Within PBEsol, the band of the Si-O stretch of OH bonded to Si (2 modes per cell) at the reacting site before the step O-H* + SiMe3(NMe2) → O-SiMe3* + HNMe2 on β-Si3N4(0001) with 6.0 OH and 6.0 NH per nm² (1.5 nm² cell) (remark: not checked against measurements; rough, from few k-points) is found to have an absolute IR intensity A per cell (E ∥ surface, both directions summed) of 320 km/mol.

the protolysis of CpIn by HBr in the gas phase, giving InBr and cyclopentadiene was studied in ωB97X-D3(BJ), where its In-Br distance (new bond, first product) equals 2.53 angstrom, its BO_Mayer(In–Br) of the new bond in product 1 equals 0.94, its Hirshfeld charge q(In) in the first product equals 0.34 e, its new H–C bond length in the second product equals 1.11 angstrom and its MBO of the newly formed H–C bond in product 2 equals 0.92.

Within PBEsol, HfO$_2$ (polar orthorhombic Pca2₁) doped with Nd on 6.25% of the cation sublattice and charge-balanced by vacancies on 1.56% of O sites (-2% biaxially strained (001) film, disorder represented by a single Hf$_{30}$Nd$_2$O$_{63}$ SQS, concerted polarization flip, polar and spacer layers exchanging roles) (remark: the same calculation in r2SCAN+rVV10 missed its lab check; real films switch at far lower fields) is found to have an intrinsic coercive field from max. dE/dP along the path, forward switching of 14.2 MV/cm and an intrinsic E$_c$ from the steepest slope of the path (backward) of 6.5 MV/cm.

A surface O atom (bonded to H and Hf, and to Ga of the adsorbate; accepting an H bond from O; 0.3 Å below the adsorbate-free surface's top heavy atom) beside the adsorbed product of the step O-H* + GaMe3 → O-GaMe2* + CH4 on hydroxylated ($\bar{1}$11) surface of monoclinic HfO$_2$ (2.3 terminal OH/nm², 2.3 bridging OH/nm², 2.3 H$_2$O/nm²) (θ = 0.76 nm⁻²) was studied in r2SCAN ΔSCF on r2SCAN+rVV10 geometries (remark: its lab check passed, but had no case like this; the product may have lower forms), where its O 1s binding energy (referenced to the vacuum level of the adsorbate-free surface, calibrated to one measured line) equals 536.64 eV, its E$_B$(O 1s) − E$_B$(substrate O 1s) equals 1.90 eV, its initial-state contribution to the O 1s core-level shift relative to the substrate peak equals 0.93 eV and its final-state term of ΔE$_B$(O 1s) relative to the substrate peak equals 0.97 eV.

Within RPBE, Co adatom (single) on Co(0001), top layer Co_3Ga in composition (remark: not checked against measurements; the added element's arrangement is assumed) is found to have a minimum activation energy for surface diffusion by hopping of 0.654 eV.

the surface reaction Si$_3$H$_8$(a) → SiH$_3$SiH$_2$(a) + SiH$_3$(a) on Si-terminated TaSi$_2$(10$\bar{1}$2) with F preadsorbed at 15.7 atoms nm⁻² (1.53 nm² surface supercell) was studied in rev-vdW-DF2 (remark: this method missed its lab check on clean surfaces' barriers; the surface itself rearranges; the layer rearranges into a lower form than its reference; an adsorbed state may be short-lived; it may split as it lands; the layer has a lower arrangement that the search missed; counts from the reactant's rearranged layer; the search may have missed a lower arrangement of the layer; may include a further rebuilding of the surface; no saddle, and the path may rise further), where its energy of the highest point on the proposed path relative to the adsorbed reactant equals 2.59 eV.

Within r2SCAN+rVV10 on rev-vdW-DF2 geometries, an ordered monolayer of the phosphonic acid C6H7O3P (R-PO(OH)2 → RPO3H* + H*, R = phenyl, H* on a surface anion) on bare (100)-oriented MgO surface (Γ = 4.55 molecules nm⁻², 2/cell) (remark: this kind of calculation missed its lab check; such changes were mostly too negative; protons moved, so the layer isn't quite the equation's product; the molecules pull a cation off the surface, and may etch it) is found to have a work function change upon coating (vacuum level shift, no band bending) of -0.75 eV.

An O atom (bonded to 2 In and 1 Ga; 2.79 Å from the defect) at an O vacancy holding two H (charge +2; as one H on metal and a hydroxyl; the missing O was bonded to 1 In, 1 Ga and 1 Zn; nearest metals Zn at 1.9 Å, Ga at 1.9 Å, In at 2.3 Å, Ga at 3.3 Å and In at 3.7 Å) in amorphous 3:2:1 indium-gallium-zinc oxide was studied in r2SCAN (remark: not checked against measurements; a learned potential made the glass; without the cell's charged background, about 0.2 eV higher per unit of positive charge; with the core hole its sign may differ), where its O 1s XPS binding energy shift (initial-state approximation) referenced to the mean of all O sites in the defect-free film equals 0.05 eV and its O 1s BE shift (initial state only, same atom, defective minus pristine) equals 0.08 eV.

Within HSE06 on r2SCAN geometries, As_Ga at the P-core Lomer edge dislocation in GaP (space group F$\bar{4}$3m) (Burgers vector 1/2⟨110⟩, line along ⟨110⟩, glide plane (001), core structure: 5/7 ring, one defect per 15.4 Å of line) (remark: the same calculation in r2SCAN missed its lab check in Si; may be much too strong, as the cell's other dislocations add to the shear; the crystal between the cell's cores is strongly sheared) is found to have a segregation energy from the bulk (charge state +1) to the dislocation core (charge state 0), Fermi level at mid-gap, sign chosen so that positive means attraction of 1.08 eV, a dislocation binding energy of the defect with charge +1, positive if attractive of 0.60 eV, a dislocation binding energy of the defect with charge 0, positive if attractive of 1.15 eV and a dislocation binding energy of the defect with charge -1, positive if attractive of 1.99 eV.

the reaction RuCp2(g) + 3 Al(C2H5)3(g) → RuAl(s) + 2 AlCp(g) + 6 C2H4(g) + 3 C2H6(g) + 3/2 H2(g) was studied in rev-vdW-DF2 (remark: this method missed its lab check, putting depositions too far uphill), where its ΔE$_{el}$ for the reaction equals 3.29 eV, its Gibbs free energy of reaction at 200 °C and 1 bar partial pressure of each gas equals -2.64 eV, its Gibbs free energy of reaction at 300 °C and 1 bar partial pressure of each gas equals -3.74 eV and its Gibbs free energy of reaction at 400 °C and 1 bar partial pressure of each gas equals -4.82 eV.

The band of the antisymmetric C-H stretch of CH3 bonded to Al (8 modes per cell) at the reacting site after the step O-SiMe3* + Al2Me6 → O-Al2Me5* + SiMe4 (earlier: SiMe3(NMe2) binds at O-H and loses NMe2 as HNMe2) on SiO$_2$(101) (α-cristobalite, 4.9 single silanols/nm²) (1.6 nm² supercell) was studied in PBEsol (remark: such values missed their lab check in r2SCAN+rVV10; the product may have lower forms), where its intensity-weighted band center in the harmonic approximation equals 3015 1/cm.

Within r2SCAN+rVV10, the reaction MoO2Cl2 → MoOCl2* + O* (dissociative adsorption) on clean tungsten (110) surface (surface cell area 1.13 nm²) is found to have a zero-point energy correction to the adsorption energy before reaction of 0.00 eV.

Within rev-vdW-DF2, the band of the O-H stretch of hydrogen-bonded OH bonded to two Al (one mode per cell) at the reacting site after the step Ru(dmbd)(CO)3 → Ru(dmbd)(CO)2* + CO (dmbd = 2,3-dimethylbutadiene) on surface-hydroxylated α-Al$_2$O$_3$(0001) with bridge-bonded OH at an areal density of 15.3 nm⁻² (1.4 nm² supercell) (remark: the product may have lower forms) is found to have an average length of the stretching bonds of 0.977 angstrom.

Within HSE06 + transition-state theory with a kT/h prefactor, vacant O site near the junction of HfO$_2$ with the (001) surface of Si (6.5 Å into the amorphous HfO2 from interface 1, the upper (001) face of Si against HfO2, total charge +1, reaction: H in the O vacancy → the vacancy + H on a nearby anion) (remark: one path at one site in one model; not checked against measurements) is found to have a decadic logarithm of the forward rate constant in 1/s, corrected for zero-point energy, at 125 °C of -17.1 and a decadic logarithm of the forward rate constant in 1/s, corrected for zero-point energy, at 400 °C of -4.6.

Within r2SCAN-D4//ωB97X-D3(BJ) (ωB97X-V for some structures), the gas-phase ligand exchange RuHF4 + AlH3 → RuH2F3 + AlH2F (remark: not checked against measurements; the saddle lies below the separated products; part of the path wasn't followed, so the barrier may be higher) is found to have a transition-state enthalpy at 298 K (relative to the separated reactants, quartet path) of -140.3 kJ/mol.

Within r2SCAN, a Zn atom (bonded to 3 O; to 4 O without the defect; 1.99 Å from the defect) at an O vacancy holding one H (charge -1; as H on metal; the missing O was bonded to 1 In, 1 Ga and 2 Zn; nearest metals Zn at 1.5 Å, Ga at 1.7 Å, Zn at 2.0 Å, In at 2.6 Å and Ga at 3.5 Å) in amorphous 1:3:6 indium-gallium-zinc oxide (remark: such values missed their lab check; a learned potential made the glass; metals trap two of the electrons, and in HSE06 such forms are almost never as stable as charge +1) is found to have a QCC C_Q for Zn-67 of 30.7 MHz and an asymmetry parameter of the nuclear quadrupole interaction of 0.27.